Task: estimate the r2SCAN+rVV10 result for Cr3C2(001) on top of cubic C(110), fit 2.
Answer: shortest distance across 1.87 Å

Task: estimate the r2SCAN+rVV10 result for LaPt2(100) on top of cubic CdS(100).
Answer: shortest distance across 2.63 Å and interface dipole -1.41 eV

Q: What does r2SCAN+rVV10 give for LiI(100) on top of RbGeI3(100)?
A: The work of separation is 0.211 J/m², the shortest distance across is 2.99 Å and the interface dipole is -0.284 eV.

Q: What does DFT-r2SCAN give for tetragonal Sr2Al2SiO7 in P-42_1m, #113?
A: The volume is 13.4 Å³ per atom.

Task: estimate the r2SCAN+rVV10 result for MgCu2(100) on top of cubic ZnS(110) (remark: this method failed a lab check: work of separation).
Answer: work of separation 1.16 J/m²

Q: What does DFT-r2SCAN give for tetragonal TiNi9Ge2 in P4/mmm, #123?
A: The volume is 11.1 Å³ per atom.

Q: What does r2SCAN+rVV10 give for TiN(100) on top of Ti9Se2(010)?
A: The work of separation is 2.04 J/m², the shortest distance across is 2.04 Å and the contact potential is -1.13 eV.

Task: estimate the r2SCAN+rVV10 with HSE06 band edges result for the InGaAs2(112) [zincblende (110)]/ZnGa2O4(110) interface.
Answer: valence offset (film less substrate) 3.13 eV and conduction offset (film less substrate) -0.725 eV

Q: What does DFT-r2SCAN give for C14 WBe2 in P63/mmc?
A: The calculated band gap is 0.00 eV.

Q: What does r2SCAN+rVV10 with HSE06 band edges give for Fm-3m Au(111) on Pbam Bi2Al4O9(010) (remark: this method failed a lab check: a barrier's change between two metals on one substrate)?
A: The electron barrier is 1.64 eV and the hole barrier is 2.22 eV.

Q: What does r2SCAN+rVV10 with HSE06 band edges give for the KBr(100)/LaOBr(001) interface?
A: The valence offset (film less substrate) is 1.19 eV and the conduction offset (film less substrate) is 1.68 eV.

Task: estimate the r2SCAN+rVV10 with HSE06 band edges result for a film of La2BiO2(101) on hexagonal CdS(0001)B, fit 2 (remark: this method failed a lab check: a barrier's change between two metals on one substrate).
Answer: electron barrier 0.398 eV and hole barrier 1.79 eV

Q: What does r2SCAN+rVV10 give for bilayer IrTe2?
A: The normal stiffness is 117 GPa/nm, the shear stiffness is 45.4 GPa/nm and the gap between the layers' outermost nuclei is 2.68 Å.

Q: What does HSE06 + spin-orbit coupling give for the interface of In0.125Ga0.875As0.125Sb0.875 with In0.125Al0.875As0.1875Sb0.8125 on GaSb(001)?
A: The electron barrier from the first layer into the second is 0.635 eV, the hole barrier from the first layer into the second is 0.447 eV, the calculated first layer's gap is 0.404 eV and the calculated second layer's gap is 1.49 eV.

Task: estimate the r2SCAN+rVV10 result for CoSi2(110) on top of cubic ZnS(110).
Answer: shortest distance across 2.24 Å and interface dipole 0.523 eV

Task: estimate the r2SCAN+rVV10 with HSE06 band edges result for the BaTiF6(11-20)/CaMg2As2(0001) interface.
Answer: valence offset (film less substrate) -6.33 eV and conduction offset (film less substrate) -1.54 eV

Q: What does DFT-r2SCAN give for rhombohedral Al31SiO48 in R3, #146?
A: The bulk modulus is 252 GPa.

Q: What does r2SCAN+rVV10 give for MgBr2(0001) on top of Tm2O2S(0001), fit 2?
A: The work of separation is 0.250 J/m², the shortest distance across is 3.30 Å and the interface dipole is -0.142 eV.

Q: What does r2SCAN+rVV10 with HSE06 band edges give for monolayer ZrSe3 on TaN(100) (remark: the sheet didn't stay whole; this method failed a lab check: a barrier's change between two contacts, against spectra)?
A: The electron barrier is 0.261 eV and the hole barrier is 0.963 eV.

Q: What does HSE06 + spin-orbit coupling give for the interface of InAs with InAlAs (In fraction 0.3125) on InP(001)?
A: The electron barrier from the first layer into the second is 0.961 eV, the hole barrier from the first layer into the second is 0.429 eV, the calculated first layer's gap is 0.319 eV and the calculated second layer's gap is 1.71 eV.

Task: estimate the r2SCAN+rVV10 with HSE06 band edges result for the cubic ZnS(111)A/AgScSe2(0001) interface, fit 2.
Answer: valence offset (film less substrate) -0.863 eV and conduction offset (film less substrate) 1.19 eV

Task: estimate the r2SCAN+rVV10 with HSE06 band edges result for the RbI(100)/Cs2O(0001) interface.
Answer: valence offset (film less substrate) -3.52 eV and conduction offset (film less substrate) -1.18 eV

Task: estimate the HSE06 + spin-orbit coupling result for the interface of AlGaAs (Al fraction 0.25) with InGaAs (In fraction 0.125) on GaAs(001).
Answer: electron barrier from the first layer into the second -0.330 eV, hole barrier from the first layer into the second -0.204 eV, calculated first layer's gap 1.62 eV and calculated second layer's gap 1.09 eV

Task: estimate the r2SCAN+rVV10 with HSE06 band edges result for the CaS(100)/hexagonal MoS2(0001) interface.
Answer: valence offset (film less substrate) 0.196 eV and conduction offset (film less substrate) 2.15 eV